Task: estimate the PBEsol result for a (10-10)-oriented surface of Cd3SSe2 in P6_3mc (7.3 Å slab).
Answer: conduction band minimum below the vacuum level 4.37 eV

Task: estimate the HSE06 result for a (110)-oriented surface of SrSn2Se3 in Pmc2_1 (11.3 Å slab).
Answer: E_vac − E_VBM 4.42 eV

Task: estimate the MACE-MPA-0 (machine-learned potential) result for a neutral Se vacancy (site 2 of 9) in ordered PtS0.2Se1.8 in P3m1 (60-atom supercell, elemental reference states) (remark: doubtful: it includes the strain energy of another functional's geometry).
Answer: E_f 1.40 eV

Task: estimate the HSE06 result for Ba3Sn2O7 in Cmmm.
Answer: calculated largest energy gap near the Fermi level 3.468 eV and calculated gap between the highest occupied and lowest unoccupied levels 3.468 eV